Computed values

1. wurtzite ZnO (P63mc), Mg on Zn's site next to S on O's site: HSE06 hybrid DFT complex binding energy (> 0 is attractive) for Fermi energy at mid-gap -0.31 eV, complex binding energy (> 0 is attractive) for Fermi energy at the conduction band edge -0.31 eV, complex binding energy (> 0 is attractive) for neutral defects -0.31 eV
2. beta-Si3N4 (P63/m), Si on N's site next to a vacancy of N: HSE06 hybrid DFT complex binding energy (> 0 is attractive) for Fermi energy at the valence band edge -1.18 eV, complex binding energy (> 0 is attractive) for Fermi energy at mid-gap 2.22 eV, complex binding energy (> 0 is attractive) for Fermi energy at the conduction band edge 0.79 eV, complex binding energy (> 0 is attractive) for neutral defects 3.01 eV
3. zinc blende GaP, pair made of Cd on the Ga site and N on the P site (Cd(Ga)–N(P)): r2SCAN meta-GGA complex binding energy (> 0 is attractive) for Cd(Ga)′ + N(P)^× ⇌ (Cd(Ga)–N(P))′ 0.47 eV
4. InGaZnO4 (P2/m), vacancy of Ga next to a vacancy of O, an ordered alloy: HSE06 hybrid DFT (remark: the host may rearrange around v_Ga–v_O(+2); a lower state of v_Ga–v_O(+2) may be missing; the host may rearrange around v_Ga(0); v_Ga can rearrange into a lower defect) complex binding energy (> 0 is attractive) for Fermi energy at the valence band edge 1.34 eV
5. HfO4Zr (Pc), pair made of F on the O site and Ta on the Hf site (F(O)–Ta(Hf)), ordered alloy: r2SCAN meta-GGA complex binding energy (> 0 is attractive) for F(O)^• + Ta(Hf)^• ⇌ (F(O)–Ta(Hf))^•• -0.25 eV, complex binding energy (> 0 is attractive) for F(O)^• + Ta(Hf)^× ⇌ (F(O)–Ta(Hf))^• -0.05 eV
6. wurtzite AlN (P63mc), pair made of Mg on the Al site and S on the N site (Mg(Al)–S(N)): r2SCAN meta-GGA complex binding energy (> 0 is attractive) for Mg(Al)^× + S(N)^• ⇌ (Mg(Al)–S(N))^• 0.33 eV, complex binding energy (> 0 is attractive) for Mg(Al)′ + S(N)^• ⇌ (Mg(Al)–S(N))^× 0.75 eV
7. Si2N2O (Cmc21), Al on Si's site next to a vacancy of O: HSE06 hybrid DFT complex binding energy (> 0 is attractive) for Al(Si)′ + v(O)^•• ⇌ (Al(Si)–v(O))^• 1.97 eV, complex binding energy (> 0 is attractive) for Al(Si)′ + v(O)^× ⇌ (Al(Si)–v(O))′ 0.38 eV
8. monoclinic O2Zr (P21/c), pair made of Al on the Zr site and Cl on the O site (Al(Zr)–Cl(O)): HSE06 hybrid DFT complex binding energy (> 0 is attractive) for Al(Zr)′ + Cl(O)^• ⇌ (Al(Zr)–Cl(O))^× 1.77 eV, complex binding energy (> 0 is attractive) for Al(Zr)′ + Cl(O)^× ⇌ (Al(Zr)–Cl(O))′ 1.55 eV
9. hexagonal La2O3 (P-3m1), pair made of Si on the La site and a native O interstitial (Si(La)–O(i)): PBE0 (remark: the host may rearrange around O_i(+2)) complex binding energy (> 0 is attractive) for Si(La)^• + O(i)^•• ⇌ (Si(La)–O(i))^••• -0.25 eV
10. zinc blende GeSi, pair made of a missing Ge atom and interstitial F (v(Ge)–F(i)), ordered alloy: HSE06 hybrid DFT (remark: v_Ge–F_i can rearrange into a lower defect; v_Ge(-3) can rearrange into a lower defect; F_i can rearrange into a lower defect) complex binding energy (> 0 is attractive) for Fermi energy at the conduction band edge 2.02 eV
11. HfSiO4 (I41/amd), Si on Hf's site next to Si on Hf's site: HSE06 hybrid DFT complex binding energy (> 0 is attractive) for Si(Hf)^• + Si(Hf)^• ⇌ (Si(Hf)–Si(Hf))^•• 1.64 eV, complex binding energy (> 0 is attractive) for Si(Hf)^× + Si(Hf)^• ⇌ (Si(Hf)–Si(Hf))^• 1.39 eV, complex binding energy (> 0 is attractive) for Si(Hf)^× + Si(Hf)^× ⇌ (Si(Hf)–Si(Hf))^× 0.98 eV, complex binding energy (> 0 is attractive) for Si(Hf)′ + Si(Hf)′ ⇌ (Si(Hf)–Si(Hf))′′ 3.29 eV
12. molybdenite (MoS2) (P63/mmc), pair made of F on the S site and a missing Mo atom (F(S)–v(Mo)): HSE06 hybrid DFT complex binding energy (> 0 is attractive) for F(S)^• + v(Mo)′ ⇌ (F(S)–v(Mo))^× 2.15 eV, complex binding energy (> 0 is attractive) for F(S)^× + v(Mo)′ ⇌ (F(S)–v(Mo))′ 2.37 eV, complex binding energy (> 0 is attractive) for F(S)^× + v(Mo)′′ ⇌ (F(S)–v(Mo))′′ 2.22 eV